gallium monoarsenide, Si(As)–S(As) center, charge state 0, Cs symmetry by r²SCAN -> average distance between the defect Si and its 4 neighbouring Ga atoms in a supercell of 64 lattice sites sampled at a single k-point 2.372 Å, average distance between the defect S and its 4 neighbouring Ga atoms in a supercell of 64 lattice sites sampled at a single k-point 2.491 Å, total spin magnetic moment 0 μ_B